DD-RSH-CAM gives the nitrogen interstitial (N_i) in GaSb a shortest N–Ga bond length, q = 0 of 1.87 Å and a shortest N–Ga bond length, q = -1 of 1.85 Å.
DD-RSH-CAM gives interstitial N in beta-Ga2O3 [C2/m] (remark: the guest may have taken a host atom's site) a shortest N–Ga bond length, q = -3 of 1.81 Å.